adsorbate-free Rh(111), band of the skeletal bend at C bonded to Ni and O (mixed with the skeletal bend at Ni bonded to three C and three Rh; 2 modes per cell) at the reacting site after the step Ni(CO)4 → Ni(CO)3* + CO*, 1.0 nm² supercell / DFT-PBEsol (remark: such values missed their lab check in r2SCAN+rVV10; the product may have lower forms) / intensity-weighted mean harmonic frequency: 408 cm-1
reaction of adsorbed MoCl₄ with adsorbed B to give adsorbed MoCl₃ and adsorbed BCl on Mo(321) pre-covered with 16.2 B atoms per nm², 1.11 nm² surface supercell / optB88-vdW//rev-vdW-DF2 (remark: the same calculation in rev-vdW-DF2 missed its lab check on clean surfaces' barriers; a pose with a barely broken bond is lower; an adsorbed state may be short-lived; it may split as it lands; the search may have missed a lower arrangement of the layer; only an estimate, as no saddle converged) / reaction barrier referenced to the separately adsorbed reactants: 0.06 eV
otherwise hydrogen-terminated Si(001)-2×1 surface, reaction GeCl3* + H* → GeCl2* + HCl(g) (elimination from an adsorbed fragment; the group's Cl leaves with the other site's H) at the two atoms of one dimer (Si-GeCl3 and Si-H), 2.36 nm² surface cell / r2SCAN+rVV10 (remark: not checked against measurements; the path's product lies well above the lowest; the saddle may be that of another motion) / activation barrier for the reverse reaction, starting from the adsorbed products: 0.02 eV
SiOCH(CH3)2 adsorbed on Si/Ti-terminated Ti5Si3(0001) / RPBE//rev-vdW-DF2 (remark: the same calculation in rev-vdW-DF2 missed its lab check; the program warned about an electronic state) / E_form using CH₄, H₂O, SiH₄ and H₂ gases as references: 1.75 eV
Cl adatom on Ni-terminated δ-Ni₂Si(100) (b < a < c setting) with 3.8 N(CH₃)₂ nm⁻² preadsorbed, 1.05 nm² surface supercell / rev-vdW-DF2 (remark: this method missed its lab check on clean surfaces; the layer rearranges into a higher form than its reference, and a lower one may exist) / adsorption energy, with more negative values meaning stronger binding: -3.18 eV / coverage-induced change in adsorption energy from the clean surface (positive if weaker): 0.38 eV
single-atom Al adsorbate on free-standing puckered GeSe monolayer / rev-vdW-DF2 (remark: the same atoms are lower as another defect; its spin or shape changed in this method; not checked against measurements) / uncharged-defect formation energy (μ_Al from bulk fcc Al): 1.68 eV
OH-covered a-InGaZnO₄ with 6.9 OH sites per nm², reaction O-H* + ZrCl4 → O-ZrCl3* + HCl (first ligand exchange), 1.16 nm² surface cell / r2SCAN+rVV10 (remark: one patch of a glass that a learned potential made; other bonds change too) / surface-normal dipole of the simulation cell at the TS minus that of the surface before reaction (positive outwards): -0.76 e Å / position of the slab's highest filled level on the vacuum scale following the reaction and release of any volatile product: -7.10 eV / energy of the slab's lowest unoccupied state relative to the vacuum level after reaction and removal of any gas-phase product: -4.89 eV / outward dipole moment change Δμ per cell after the reaction step, relative to the surface before it, excluding any gas-phase product: -0.59 e Å
amorphous phase of In-Ga-Zn-O with 2:1:2 cation stoichiometry, metal atom (of those within 4 Å) whose 1s level changes most at interstitial H (charge +1) / LAK ΔSCF on r2SCAN geometries (remark: not checked against measurements; a learned potential made the glass; some sites aren't minima in HSE06; some sites include a lasting rearrangement of the glass) / 1σ of the Zn 2p CLS (N = 14 sites with Zn as that atom): 0.38 eV
amorphous WO₃ network, reaction W-O + H2S → W-SH + H-O of one molecule with one W-O bond, at one 1.7 Å bond picked for a low product, with the attacked W bonded to 4 O, and the leaving O to 1 W / rev-vdW-DF2 on r2SCAN+rVV10 geometries (remark: barely checked against measurements; a learned potential made the glass; its cells are open ones, with large voids; probably about 0.2 eV too low, to judge by coupled cluster on molecules; the search is unsure in glasses with a metal; the attacked bond doesn't fully break) / transition state energy ETS (referenced to the free gas and pristine glass): 0.40 eV
monoclinic hafnia [P2₁/c, #14], Ta_Hf–S_O, charge -1, spin 1, on the O site with 3 Hf at a mean 2.08 Å, about C1 symmetry, nucleus: Hf with 7 O at 2.06 to 2.25 Å, 3.32 Å from the atom with the most spin / DFT-HSE06 (remark: hardly checked against measurements for such a metal; the isotropic part lacks core polarization) / isotropic hyperfine coupling constant of ¹⁷⁷Hf: 5.45 MHz / ¹⁷⁷Hf dipolar HFC A_dip (A∥ = A_iso + 2A_dip): -0.12 MHz
H_i defect in amorphous In-Sn-Zn oxide, cation ratio In:Sn:Zn = 4:1:1 / DFT-HSE06 (remark: a learned potential made the glass; not checked against measurements; the RPA puts such levels lower in energy; some of its traps are shallow in r2SCAN, and may ionise in a larger cell) / sample-to-sample standard deviation of the ε(+1/-1) charge transition level, each charge state at its most stable site: 0.10 eV
non-crystalline In-Ga oxide of metal composition In:Ga = 1:2, Ga atom (with a share of the trapped electrons; neighbours O at 1.84, 1.90 and 1.93 Å; nearest metal Ga at 2.64 Å; 1.62 Å from the defect) at an O vacancy (charge 0; the missing O was bonded to 1 In and 3 Ga; nearest metals Ga at 1.6 Å, Ga at 1.7 Å, Ga at 2.3 Å, In at 2.7 Å and Ga at 3.2 Å) / LAK on r2SCAN geometries (remark: such values missed their lab check; a learned potential made the glass) / ⁷¹Ga quadrupole coupling C_Q (eQV_zz/h): -14.4 MHz / EFG tensor asymmetry: 0.59
polar Pca2₁ phase of HfO₂ with 6.25 cat.% La and compensating vacancies on 1.56% of O sites, (111) film, +3% biaxial strain, one Hf₃₀La₂O₆₃ SQS / HSE06 on r2SCAN+rVV10 geometries (remark: not checked against measurements) / computed energy band gap (counting any defect levels): 5.14 eV
adsorbate-free Ta(110), surface Ta atom (bonded to 10 Ta, and to 2 F of the adsorbate; level with the adsorbate-free surface's top heavy atom) beside reacted WF6 (split into F4W (on Ta) and 2 × F (on Ta)), surface coverage 0.81 nm⁻² / PBEsol ΔSCF on r2SCAN+rVV10 geometries (remark: its lab check passed, but had no case like this; other products may be lower) / binding energy of the Ta 4f7/2 photoemission line (zero at the Fermi level, calibrated using one measured line): 22.39 eV / XPS chemical shift of Ta 4f7/2 from the substrate component: 0.82 eV
amorphous phase of In-Ga-Zn-O with 1:4:1 cation stoichiometry, Ga atom (bonded to 4 O; 3.42 Å from the defect) at interstitial H (charge -1; as H on metal; nearest metals Ga at 1.6 Å, Ga at 2.1 Å, In at 3.1 Å, Ga at 3.3 Å and Ga at 3.4 Å) / DFT-r2SCAN (remark: such values missed their lab check; a learned potential made the glass; usually not the lowest form at this charge; includes a lasting rearrangement of the glass; the sign means little, as η is near 1) / ⁷¹Ga quadrupole coupling C_Q (eQV_zz/h): -19.1 MHz / EFG tensor asymmetry: 0.97
wurtzite gallium nitride, Fe_Ga–As_N, charge +1, spin 2, about C3v symmetry, nucleus: Ga with 4 N at 1.94 to 2.00 Å, 4.66 Å from the atom with the most spin / DFT-HSE06 (remark: may be spin-contaminated; the isotropic part lacks core polarization) / A_iso(⁶⁹Ga): 1.61 MHz / ⁶⁹Ga anisotropic hyperfine parameter b (A∥ = a + 2b): 0.60 MHz
layered hexagonal (held flat) GaN with Li on 4.17% of the cation sites and Nb on 4.17% of the cation sites, stress-free, one quasi-random Ga44Li2Nb2N48 cell / DFT (LDA) (remark: not checked against measurements) / lattice constant a: 3.288 Å / c-axis length: 4.669 Å
hydroxylated α-cristobalite SiO₂(101) (single silanols, 4.9 OH/nm²), band of the torsion of OH bonded to Si (mixed with the bend of OH bonded to Zr; one mode per cell) at the reacting site before the step Zr-O-H* + Hf(NMe2)4 → Zr-O-Hf(NMe2)3* + HNMe2 (earlier: ZrCl4 binds at O-H and loses Cl as HCl, then H2O replaces the grafted group's Cl with OH, releasing HCl (three times)), 1.6 nm² supercell / DFT-PBEsol (remark: not checked against measurements; rough, from few k-points) / per-cell infrared absorption intensity summed over x and y in the surface plane: 39 km/mol
clean RuAl(110), ordered monolayer of the thiol C8H18S (R-SH → RS* + ½ H2, R = octyl), areal density 5.32 nm⁻², 2-molecule supercell / rev-vdW-DF2 (remark: not checked against measurements; r2SCAN+rVV10's magnetism here may be an artefact) / monolayer formation energy per molecule from the uncoated substrate and the vapor (negative values favorable): -2.57 eV / SAM formation energy per area vs the unfunctionalized surface and gas-phase precursor (favorable when negative): -13.7 eV/nm² / Φ_bare: 4.95 eV
4H-SiC [P63mc], Mg on Si's site next to a vacancy of C, 4H polytype, charge -2, Cs symmetry, atom: the defect's Mg, with 3 C as neighbours / DFT-r2SCAN / maximum eigenvalue of the atom's 3×3 on-site Hessian block (all other atoms frozen): 13.3 eV/Å² / second-largest eigenvalue of the single-atom Hessian (all other atoms frozen): 11.0 eV/Å² / smallest eigenvalue of the on-site force-constant matrix with all other atoms held fixed: 6.58 eV/Å²
Al₂O₃ on (001)-oriented Si, Si atom (bonded to 4 Si at 2.35 to 2.37 Å; 5.6 Å from the defect's centre; 8.6 Å into the Si from the other interface) at interstitial H (charge -1; 7.4 Å into the Si from the interface) in a stack / r2SCAN ΔSCF on HSE06 geometries (remark: atoms' shifts narrowly missed their lab check; one small model of the interface; the frozen core made Si's shifts 12% too large in test molecules) / ΔEB(Si 2p) referenced to the mean EB inside the Si without the defect: -0.33 eV
unsupported 6-cation-layer Hf₀.₅Zr₀.₅O₂ (110) slab cleaved from the tetragonal P42/nmc phase, Miller indices referred to a 3.6 × 3.6 × 5.2 Å cell, alternating Hf and Zr planes, 2 HF adsorbed per 26 Å² cell on each surface / r2SCAN+rVV10 (remark: not checked against measurements; it may have no barrier to the lower form; only metastable) / energy relative to the most stable structure found for this film: 29 meV per cation
cubic BAs [F-43m], Sc on B's site, in its lowest form at each charge / DD-r2SCAN (remark: not checked against measurements) / transition level ε(+1/0) measured from the VBM: 0.13 eV / shift per unit pressure of the (+1/0) defect level measured from the valence band edge, ET − EV: -11 meV/GPa / linear pressure coefficient of E_CBM − ε(+1/0): 4 meV/GPa
Al₃Ir intermetallic [P6₃/mmc, #194], self-supporting film (orientation (101̄0), thickness 1.94 nm), 16-atomic-layer slab with two Al-terminated surfaces / DFT-r2SCAN (remark: partly reconstructed from the ideal cut) / relaxed interlayer spacing d_1,2 (layers numbered from the top): 0.873 Å / relaxed interlayer spacing d_2,3 (layers numbered from the top): 1.440 Å / relaxed interlayer spacing d_3,4 (layers numbered from the top): 1.371 Å
β-Si3N4(0001) with 6.0 NH2 and 6.0 NH per nm², etch step (*N)2(*NH)Si(NH2) + HF(g) + HF(g) → (*N)2(*NH)SiF + HF(g) + NH3(g) (HF replacing NH2, with a second HF as the proton's relay), 1.50 nm² cell / ωB97M-V//r2SCAN+rVV10 (remark: r2SCAN+rVV10 missed its lab check on barriers; a higher saddle may lie on the way; the saddle covers only a later part of the step) / Ea from the adsorbed state: 1.12 eV
AlCl₃ + CH₃C(O)OH → Al(CH₃C(O)O)Cl₂ + HCl (protonolysis, gas phase) / transition-state theory with Eckart tunneling on CCSD(T)//ωB97X-D3(BJ) (remark: the same calculation in ωB97M-V missed its lab check on rates; overstated, as the saddle lies below the reactants) / log10 of the bimolecular rate constant in cm³/(molecule·s) at 100 °C (high-pressure limit): -10.1 / log10 of the bimolecular rate constant in cm³/(molecule·s) at 200 °C (high-pressure limit): -10.9 / log10 of the bimolecular rate constant in cm³/(molecule·s) at 300 °C (high-pressure limit): -11.4 / log10 of the bimolecular rate constant in cm³/(molecule·s) at 400 °C (high-pressure limit): -11.7
non-crystalline Ga-Zn oxide of metal composition Ga:Zn = 2:1, O atom (bonded to 2 Ga and 2 Zn; 3.73 Å from the defect) at an O vacancy holding two H (charge 0; as two H on metals; the missing O was bonded to 2 Ga and 1 Zn; nearest metals Ga at 1.7 Å, Ga at 1.9 Å, Zn at 2.0 Å, Zn at 3.0 Å and Ga at 3.1 Å) / DFT-r2SCAN (remark: such values missed their lab check; a learned potential made the glass) / ¹⁷O quadrupolar coupling constant C_Q: 2.80 MHz / EFG tensor asymmetry: 0.73
single W adatom on Cu(111) with 0.25 ML Mg substituted into the top layer / r2SCAN+rVV10 in VASP (remark: not checked against measurements; functionals disagree on its spin; the added element's arrangement is assumed) / hopping barrier along the easiest diffusion direction: 0.866 eV
2H-aluminum nitride, Os_Al, charge -1, spin 1, about C3v symmetry, nucleus: Os with 4 N at 2.11 to 2.17 Å, part of the defect and with the most spin / PBEsol on HSE06 geometries / net spin within the atom's Voronoi cell: 1.190 electrons
non-crystalline In-Zn oxide of metal composition In:Zn = 2:1, O atom (bonded to 3 In; 2.69 Å from the defect) at an O vacancy (charge +2; the missing O was bonded to 2 In and 2 Zn; nearest metals Zn at 2.1 Å, In at 2.4 Å, Zn at 2.5 Å, In at 2.7 Å and In at 3.2 Å) / DFT-r2SCAN (remark: such values missed their lab check; a learned potential made the glass) / ¹⁷O quadrupolar coupling constant C_Q: 5.17 MHz / EFG tensor asymmetry: 0.40
amorphous phase of In-Ga-Zn-O with 1:1:2 cation stoichiometry, Ga atom (bonded to 4 O; 3.97 Å from the defect) at interstitial H (charge -1; as a hydroxyl; nearest metals Zn at 2.5 Å, Ga at 2.5 Å, Zn at 2.6 Å, Ga at 2.7 Å and Zn at 2.8 Å) / LAK on r2SCAN geometries (remark: such values missed their lab check; a learned potential made the glass; metals trap two of the electrons, and in HSE06 such forms are almost never as stable as charge +1; includes a lasting rearrangement of the glass) / ⁷¹Ga quadrupole coupling C_Q (eQV_zz/h): 13.0 MHz
adsorbed CH₃CCH₃ → adsorbed CH₃CCH₂ + adsorbed H on θ-CuAl₂(101) with Al/Cu termination / harmonic transition-state theory on r2SCAN+rVV10//rev-vdW-DF2 (remark: the same calculation in rev-vdW-DF2 missed its lab check on barriers) / log10 k_fwd (s⁻¹) at 200 °C: 4.1 / log10 k_fwd (s⁻¹) at 300 °C: 5.6 / log10 k_fwd (s⁻¹) at 400 °C: 6.6 / log10 of the reverse rate constant in s⁻¹ at 300 °C, per site at unit coverages: 2.1